DFT results

Compound & Space group & Case & Functional & Remark & Result \\
\hline
cubic Cu3S4Sb & P-43m & As_S, 25% As & HSE & - & density of states within about 0.4 eV of the Fermi energy 0.337 states/eV per atom \\
tetragonal protactinium(IV) chloride (001) surface & I41/amd & 11.2 Å film & GGA-PBEsol & - & net spin moment 0.20 μ_B/atom \\
tetragonal Ga4MgRh2 & P42/mnm & V_Ga (q = 0), 28-atom cell, from the pure elements & r²SCAN & - & E_f 1.41 eV \\
orthorhombic Mo3Se6Te2W & Imm2 & O_i (q = 0), 24-atom cell, from the pure elements & r2SCAN+rVV10 & - & E_f 1.08 eV \\
spinel Cu2GeO4 & - & Ir_Cu, 1 in 8 & SOGGA & doubtful: it includes the strain energy of another functional's geometry & substitution energy 2.27 eV \\
tetragonal Cr2Pd9Zn & P4/mmm & Fe_Cr, 1 in 8 & GGA-PBEsol & not the ground state & density of states within about 0.4 eV of the Fermi energy 1.133 states/eV per atom; spin polarization near EF 34.13 %; maximum site-projected spin moment 3.303 μB \\
trigonal Cd5HgS2Se4 & P3 & - & r²SCAN & - & E_f -0.69 eV per atom \\
Rh3Sn4 & R-3m & (10-11) surface, 3.5 Å film & r²SCAN & - & WF 4.48 eV \\
NaMnBi & P4/nmm & neutral Mn interstitial, 24-atom cell & HSE & doubtful: the moment doesn't fit the electron count, so bands are partly filled on this k-mesh & calculated E_gap (HOMO-LUMO) 0.000 eV; net μ_spin per cell 3.752 μB; maximum site-projected spin moment 4.291 μB \\
cubic antiperovskite OSnSr3 & - & Si_Sn, 1 in 7 & r²SCAN & - & substitution energy 1.16 eV \\
L12 Ir3V & - & Co_Ir, 1 in 24 & GGA-PBEsol & - & density of states within about 0.4 eV of the Fermi energy 0.664 states/eV per atom \\
Y2ZrAs3 & I4/mmm & - & HSEsol & - & density of states within about 0.2 eV of the Fermi energy 0.241 states/eV per atom \\
SrRhO6At & P312 & (11-20) surface, 5.4 Å film & SCAN+rVV10 & - & calculated lowest direct bandgap 1.038 eV \\
GaAl3N3Sb & - & neutral Al vacancy (site 3 of 3) in a sheet, 32-atom cell & HISS & - & density of states within about 0.4 eV of the Fermi energy 0.170 states/eV per atom \\
double perovskite Ba2DyO6Sb & - & - & MS0 & - & net spin moment 0.50 μ_B/atom \\
CaPS3 & - & V_Ca (q = 0) in a sheet, 40-atom cell & DFT-LDA & - & calculated width of the largest electronic gap close to EF 2.665 eV; calculated E_gap (HOMO-LUMO) 0.024 eV \\